{"formula": "CH2CH2I(ads) → C2H4(ads) + I(ads) on the Rh(111) surface", "xc": "harmonic transition-state theory on optB88-vdW//rev-vdW-DF2", "remark": "the same calculation in rev-vdW-DF2 missed its lab check on barriers; no saddle, as the path falls straight to the products; a reactant or product has no intact minimum", "log10(k_rev/s⁻¹) at 300 °C, per site at unit coverages": -0.3}
{"formula": "reaction Mo(N(CH3)2)4* + H* → Mo(N(CH3)2)3* + HN(CH3)2* on Si-terminated Mo3Si(110)", "xc": "harmonic transition-state theory on rev-vdW-DF2", "remark": "this method missed its lab check on barriers; the program warned about an electronic state; only an estimate, as no saddle converged", "log10(k_rev/s⁻¹) at 300 °C, per site at unit coverages": -19.8}
{"formula": "CH3CHO* → CH3CO* + H* on Al/Co-terminated CoAl(110)", "xc": "harmonic transition-state theory on optB88-vdW//rev-vdW-DF2", "remark": "the same calculation in rev-vdW-DF2 missed its lab check on barriers", "log10(k_rev/s⁻¹) at 300 °C, per site at unit coverages": 6.7, "base-10 logarithm of the reactive sticking coefficient at 300 °C": 0.0}
{"formula": "SiHCl(ads) → SiH(ads) + Cl(ads) on the Mo(111) surface", "xc": "harmonic transition-state theory on rev-vdW-DF2", "remark": "this method missed its lab check on barriers; no saddle, as the path falls straight to the products; a reactant or product has no intact minimum", "log10(k_rev/s⁻¹) at 300 °C, per site at unit coverages": -2.2}